Simulation summary

Compound & Case & Method & Result \\
\hline
gaseous AlCl2(OCH2CF3) & name: dichloro(2,2,2-trifluoroethoxo)aluminium & ωB97X-D3(BJ) & Al–Cl distance (center to ligand) 2.085 Å; d(Al–O) 1.722 Å; Cl-Al-Cl bond angle 120 °; smallest chlorine–aluminum–oxygen angle 118 °; max. bond angle Cl-Al-O 119 ° \\
reactant adduct in the vapor-phase ligand-exchange step ZnCl$_2$ + Al(C$_2$H$_5$)$_3$ → Zn(C$_2$H$_5$)Cl + Al(C$_2$H$_5$)$_2$Cl & calculated as a singlet & ωB97X-D3(BJ) & Al-Cl bond distance (bond that forms during the reaction) 2.43 Å; MBO(Al–Cl) for the bond formed during the reaction 0.38 \\
AlCl3 + SiH2Cl2 → Al(SiHCl2)Cl2 + HCl (silylation, gas phase) & - & ωB97X-D3(BJ) & bond length r(Al–Cl) (reactant 1, reacting bond) 2.07 Å; MBO of the reacting Al–Cl bond in reactant 1 1.27; Al Hirshfeld charge (first reactant) 0.54 e; bond distance d(H–Si) (reactant 2, reacting bond) 1.47 Å; second-reactant Mayer bond order for the H–Si bond that undergoes reaction 0.94 \\
the gas-phase protolysis Al(CH3)2Cl + HN(CH3)2 → Al(N(CH3)2)(CH3)2 + HCl & - & ωB97X-D3(BJ) & bond length r(Al–Cl) (reactant 1, reacting bond) 2.11 Å; MBO of the reacting Al–Cl bond in reactant 1 1.14; Al Hirshfeld charge (first reactant) 0.58 e; bond distance d(H–N) (reactant 2, reacting bond) 1.01 Å; second-reactant Mayer bond order for the H–N bond that undergoes reaction 0.98 \\